Computed values

DD-RSH-CAM run on ScInN2 [R3m], -1.5% biaxial strain in the (0001) plane finished: calculated smallest direct gap = 2.450 eV